Simulation summary

K2Ir3Ge3 (Cmcm) by r²SCAN -> magnetic moment 0.00 μB/atom
Fe2P-type Pt$_{2}$Ge, $\mathrm{V_{Pt}}^{0}$ center, Pt-rich by r²SCAN -> ΔE$_{f}$ 0.18 eV
InGaTe$_{2}$ (R3m) by r²SCAN+rVV10 -> formation energy per atom -0.40 eV per atom
SrHo2Te4 (Pnma) by HSE (remark: 4f levels left out) -> theoretical band-gap energy 1.39 eV
Ag$_{24}$CAs$_{7}$HS$_{31}$ (Cm) by r²SCANh -> formation energy per atom -0.15 eV per atom
TaNb$_{2}$O$_{6}$ (1 0 0) surface (P4$_{2}$/mnm) by GGA-PBEsol (remark: perhaps lowered by a distortion) -> E$_{surf}$ 1.14 J m⁻²
ZnSnF$_{4}$ (C2/c) by GGA-PBEsol -> D$_{calc}$ 5.44 g/cc, formation energy ΔE$_{cp}$ relative to the most competing phases 15 meV per atom
Y$_{2}$Bi$_{12}$ScIrO$_{24}$ (R$\bar{3}$) by r²SCAN -> D$_{calc}$ 8.25 g/cc, formation energy ΔE$_{cp}$ relative to the most competing phases 57 meV per atom, cohesive energy 4.57 eV per atom
LiSr$_{2}$CuAs$_{2}$ (Pmmn) by r²SCAN+rVV10 -> magnetic moment 0.00 μB/atom
MgCd$_{4}$Be$_{3}$Te$_{8}$ (P$\bar{4}$) by r²SCAN+rVV10 -> shear modulus G 20 GPa, Young modulus 54 GPa
LiNiN (Pmc2$_{1}$) by HSE -> theoretical smallest direct band-gap energy E$_{g}$,dir 2.47 eV
Na3LiMo6Se8 (P-1), (001) surface by r²SCAN -> E$_{surf}$ 0.44 J m⁻²
BeTe (Pnnm) by r²SCAN+rVV10 -> D$_{calc}$ 4.81 g/cc, cohesive energy 3.57 eV per atom; vs experiment: BeTe (F-43m): density = 5.09 g/cm³, cohesive energy = 661 kJ/mol (heats of formation)
Ti$_{2}$VSi$_{2}$ (P4/mbm) by GGA-PBEsol -> D$_{calc}$ 4.75 g/cc, formation energy ΔE$_{cp}$ relative to the most competing phases 54 meV per atom, DOS(E$_{F}$) 0.51 per eV per atom
CsLi$_{2}$TaSi$_{4}$O$_{12}$ (C2) by r²SCAN -> V/N 12.6 Å³/atom
LiAu$_{14}$Zn$_{10}$In$_{3}$ (P6$_{3}$/mmc) by r²SCAN -> formation energy per atom -0.24 eV per atom
sulvanite-type Cu$_{3}$VTe$_{4}$, $\mathrm{Vac_{Cu}}^{0}$ center, Cu-rich by r²SCAN+rVV10 -> ΔE$_{f}$ 0.81 eV
Ni$_{6}$Sc$_{2}$O$_{9}$ (P$\bar{3}$1m) by HSE -> highest magnetic moment on any atom 1.68 μB, saturation magnetization 0.00 T, energy of the lowest non-ferromagnetic order relative to the ferromagnetic state -52 meV per magnetic atom
BaLuYSn$_{2}$Se (0 0 1) surface (Pmmn) by r²SCAN+rVV10 -> E$_{surf}$ 0.43 J m⁻²
Li$_{4}$CoNi$_{2}$CuSn$_{4}$ (1 0 $\bar{2}$) surface (P2$_{1}$/m) by RPBE -> DFT-RPBE adsorption energy E$_{ads}$ of H -0.61 eV
ScTi2N2 (Immm) by r²SCAN -> D$_{calc}$ 4.54 g/cc, formation energy ΔE$_{cp}$ relative to the most competing phases 49 meV per atom, cohesive energy 6.29 eV per atom, DOS(E$_{F}$) 0.51 per eV per atom
Mo$_{3}$Sb (1 0 0) surface (Pm$\bar{3}$n) by r²SCAN -> E$_{surf}$ 1.72 J m⁻²
Cu$_{4}$S$_{3}$ (P6$_{3}$/m) by r²SCAN -> V/N 19.1 Å³/atom
Ti$_{3}$O (0001) surface (P$\bar{3}$1c) by r²SCAN -> E$_{surf}$ 1.97 J m⁻²